Simulation summary

## wurtzite GaN, Mn–O defect pair (MnGa–ON), charge 0, spin 5/2, about Cs symmetry, nucleus: Mn with 3 N at 2.05 Å and 1 O at 2.16 Å, part of the defect and with the most spin
r2SCAN on HSE06 geometries results
remark: transition-metal guests' couplings missed their lab check; the orbital term is left out, and may be large
⁵⁵Mn isotropic hyperfine coupling constant: -65.5 MHz
⁵⁵Mn anisotropic hyperfine coupling b (A∥ = a + 2b): -2.38 MHz

## anatase (TiO₂), Mn-for-Ti substitution (MnTi), charge 0, spin 3/2, about D2d symmetry, nucleus: Mn with 6 O at 1.89 to 1.90 Å, part of the defect and with the most spin
HSE06 results
remark: transition-metal guests' couplings missed their lab check; the orbital term is left out, and may be large
⁵⁵Mn isotropic hyperfine coupling constant: -130 MHz
⁵⁵Mn anisotropic hyperfine coupling b (A∥ = a + 2b): 0.42 MHz

## monoclinic ZrO₂, Mn-for-Zr substitution (MnZr), charge +2, spin 1/2, about C1 symmetry, nucleus: Mn with 6 O at 1.84 to 2.00 Å, part of the defect and with the most spin
HSE06 results
remark: transition-metal guests' couplings missed their lab check; the ground state is unsure; may be spin-contaminated; the orbital term is left out, and may be large
⁵⁵Mn isotropic hyperfine coupling constant: -336 MHz
⁵⁵Mn anisotropic hyperfine coupling b (A∥ = a + 2b): 16.7 MHz

## zincblende SiGe, Mn-for-Si substitution (MnSi), an ordered alloy, charge -2, spin 5/2, about Td symmetry, nucleus: Mn with 4 Ge at 2.46 Å, part of the defect and with the most spin
PBEsol on HSE06 geometries results
remark: transition-metal guests' couplings missed their lab check; the orbital term is left out, and may be large
⁵⁵Mn isotropic hyperfine coupling constant: -30.0 MHz
⁵⁵Mn anisotropic hyperfine coupling b (A∥ = a + 2b): 0.00 MHz

## tetragonal GeO₂, Mn-for-Ge substitution (MnGe), charge -1, spin 2, about D2h symmetry, nucleus: Mn with 6 O at 1.92 to 2.04 Å, part of the defect and with the most spin
PBEsol on HSE06 geometries results
remark: transition-metal guests' couplings missed their lab check; the orbital term is left out, and may be large
⁵⁵Mn isotropic hyperfine coupling constant: -98.7 MHz
⁵⁵Mn anisotropic hyperfine coupling b (A∥ = a + 2b): 23.3 MHz

## zinc-blende InP in F-43m, Mn on In's site, charge -1, spin 5/2, about Td symmetry, nucleus: Mn with 4 P at 2.48 Å, part of the defect and with the most spin
PBEsol on HSE06 geometries results
remark: transition-metal guests' couplings missed their lab check; the orbital term is left out, and may be large
⁵⁵Mn isotropic hyperfine coupling constant: -54.2 MHz
⁵⁵Mn anisotropic hyperfine coupling b (A∥ = a + 2b): 0.00 MHz

## tetragonal SrTiO₃, Mn-for-Ti substitution (MnTi), charge -2, spin 5/2, about Ci symmetry, nucleus: Mn with 6 O at 2.08 to 2.09 Å, part of the defect and with the most spin
PBEsol on HSE06 geometries results
remark: transition-metal guests' couplings missed their lab check; some of the distortion may be the host's own; the orbital term is left out, and may be large
⁵⁵Mn isotropic hyperfine coupling constant: -125 MHz
⁵⁵Mn anisotropic hyperfine coupling b (A∥ = a + 2b): 0.95 MHz